First-principles data

At the transition-state theory on optB88-vdW//r2SCAN+rVV10 (no better than guessing on published processes) level, the initial uptake of bis(acetylacetonato)dioxomolybdenum with no inhibitor on W(110) (bare) against a-Si3N4 terminated by NH2 at 4.3 per nm² and NH at 4.3 per nm² (precursor partial pressure 10 Pa) (remark: r2SCAN+rVV10 missed its lab check on sticking probabilities; first steps on ideal surfaces, not a film's selectivity; one patch of a glass that a learned potential made; the slab has a lower form; this approach missed its lab check on selectivity; uptake on Si3N4 may be too low; uptake on W(110) may be too high) shows a log10 of the uptake selectivity for W(110) over Si3N4 (ratio of rates) at 150 °C of 0.1, a log10 of the uptake selectivity for W(110) over Si3N4 (ratio of rates) at 250 °C of 0.8 and a log10 of the uptake selectivity for W(110) over Si3N4 (ratio of rates) at 350 °C of 1.7.
According to HSE06 ΔSCF on r2SCAN+rVV10 geometries, a C atom (bonded to H, 2 C and Al; one of 3 alike) of gaseous triisopropylaluminium (Al(iPr)3) (isolated, in vacuum) (remark: its lab check passed, but lacked some of these elements) has a C 1s XPS binding energy on the vacuum scale with single-line experimental calibration of 289.37 eV and a C 1s core-level shift with respect to C bound to 4 H atoms in gaseous CH4 of -1.47 eV.
At the r2SCAN+rVV10 level, the band of the rock of CH3 bonded to C (2 modes per cell) at the reacting site before the step Et* + H* → C2H6 (earlier: C2H6 dissociates at a bond to H) on bare Ru(0001) surface (A_cell = 1.0 nm²) shows a fraction of the band's vibrational character from the assigned motion of 74 %.
According to HSE06 hybrid DFT, a Ti_i center in hafnium silicate (space group I41/amd, #141) (most stable configuration on the diffusion path) (remark: the supercell may bias an open shell's anisotropy; not checked against measurements) has a P_min (q = +2, E_F at VBM), lowest principal value of the elastic dipole tensor P_ij (P > 0 for expansion) of 9.4 eV, an intermediate principal value of the force dipole tensor (elastic dipole, positive for dilation of the crystal) in the +2 charge state, E_F at the valence band top of 12.7 eV and a maximum eigenvalue of the elastic dipole tensor P_ij for q = +2 and E_F = E_VBM (positive = expansive) of 25.1 eV.